Calculated properties

TiNiSi$_4$ in R-3m, rhombohedral / DFT-PBEsol / DOS near E$_F$ (about ±0.4 eV): 0.344 states/eV per atom
Ba$_3$N in P6$_3$/mcm, hexagonal / r²SCAN+rVV10 / DOS near E$_F$ (about ±0.4 eV): 0.767 states/eV per atom
LiSr$_4$Mg in I422, tetragonal, neutral vacancy on the magnesium sublattice ($\mathrm{V_{Mg}}$), 24 atoms per supercell / DFT-PBEsol / DOS near E$_F$ (about ±0.4 eV): 1.168 states/eV per atom
ordered Ta$_{0.5}$Nb$_{0.5}$C in P-6m2, hexagonal / DFT (LDA) / DOS near E$_F$ (about ±0.4 eV): 0.419 states/eV per atom